Computed values

Q: What does r2SCAN molecular dynamics give for the recoil ejection of O from the surface of Si₀.₅Ge₀.₅(100)-(2×1) with one H per dimer atom plus 6.5 additional O per nm² (12.02 eV O recoil perpendicular to and away from the surface, site 1.21 Å below the outermost atom, 2 O–Si surface bonds, cell area 1.22 nm², 0 K, one run)?
A: The atomic-sphere-projected spin magnetic moment of the oxygen at 71.88 fs into the trajectory is 1.42 μ_B and the atomic-sphere-projected spin magnetic moment of the oxygen at 99.82 fs into the trajectory is 1.54 μ_B.